| compound | case | theory | remark | oxygen-17 quadrupolar coupling C_Q [MHz] |
|---|---|---|---|---|
| amorphous InGaZnO4 with a low mass density of 5.24 g cm⁻³ | O atom (bonded to 1 In, 1 Ga and 1 Zn; 3.54 Å from the defect) at interstitial H (charge -1; as a hydroxyl; nearest metals Zn at 2.4 Å, In at 2.7 Å, Zn at 2.8 Å, In at 2.9 Å and In at 2.9 Å) | HSE06 on r2SCAN geometries | such values missed their lab check; a learned potential made the glass; it may ionize in a larger cell; metals trap two of the electrons, and in HSE06 such forms are almost never as stable as charge +1 | 5.60 |